Simulation summary

SiH<sub>2</sub>CH<sub>3</sub>* dissociation to CH<sub>3</sub>* + SiH<sub>2</sub>* on CoSi<sub>2</sub>(111)-Si by rev-vdW-DF2 → r(C···Si) of the scissile bond in the transition structure 2.24 Å, transition-state imaginary-mode wavenumber with immobile slab atoms, sign dropped 165 cm-1, total net Bader charge of the adsorbed species in the TS geometry -0.12 e, ΔZPE‡ (forward) -0.02 eV